MgZrIrCu (space group F-43m); HISS; density of states within about 0.2 eV of the Fermi level 0.434 states/eV per atom; mean Fermi velocity 5.790 10⁵ m/s; shear modulus (Hill average) 50.40 GPa; Young's modulus (Hill average) 135.8 GPa; elastic constant C11 186.9 GPa; elastic constant C12 128.4 GPa
FrGaO2 (space group I-42d), -1.2% (001) biaxial strain; r2SCAN+D3(BJ)-ATM; energy relative to the unstrained cell 1.532 meV/atom; mean in-plane stress, positive in tension -1.093 GPa
MoRhPt2Al4 (space group P4mm); PET-OMat-S (machine-learned potential); volume 14.5 Å³/atom
Mg2YSi2 (space group P4/mmm); r2SCAN; formation energy -0.43 eV/atom
HfTa2Nb2 (space group C2/m); PBEsol; elastic Debye temperature 237.1 K
PbC2N2S2 (space group C2/c); r2SCAN; mean electronic relative permittivity 4.963; long-wavelength refractive index (mean over directions) 2.228
TiCoIrAl (space group Pmmm); r2SCAN; density 10.05 g/cm³; mean distance to the nearest neighbour 2.589 Å; lattice constant a 2.989 Å; lattice constant b 4.227 Å; lattice constant c 4.262 Å; mean distance from the Ir site to its 14 nearest neighbours 2.768 Å
Y2Ag2ZnHgGa4 (space group C222); PBEsol; bulk modulus 91 GPa